crystal, symmetry, system, functional, remark, result
Mg2RbCsCl6, #225, -, r2SCAN, -, largest normal-mode wavenumber at the simulation cell's Brillouin-zone center 282.5 cm-1; formation energy referenced to the Pm-3m phases of RbMgCl3 and CsMgCl3 1.367 meV/atom
Mo2TiWTe8, #25, pressure: 1.5 GPa, rVV10, -, average volume per atom 25.9 Å³/atom
FeTiF6, P-1, -, HSE06, not the ground state, magnetic moment 0.00 μ_B/atom
Li2CaPbBr6, R3, -, HSE06+BSE, -, EB of the lowest-lying direct exciton 0.858 eV; energy of the first bright exciton 3.864 eV; refractive index at λ = 589 nm from the Bethe–Salpeter equation 2.171
RuNbSi, #187, +2% (10-10) biaxial strain, r²SCAN+rVV10, -, DOS near EF (about ±0.2 eV) 0.523 states/eV per atom; Fermi velocity averaged over the Fermi surface 5.342 10⁵ m/s; energy relative to the unstrained structure 13.76 meV/atom; half-trace of the in-plane stress tensor (compression negative) 7.157 GPa
Mg4S3O5, #146, -, r²SCAN+D3(BJ)-ATM, -, static εr 15.8
TiSi4C5, #82, -, WC, -, average volume per atom 10.9 Å³/atom
SiNbC2, #141, -, PBEsol, without LO-TO splitting, highest Γ-point phonon frequency 703 cm-1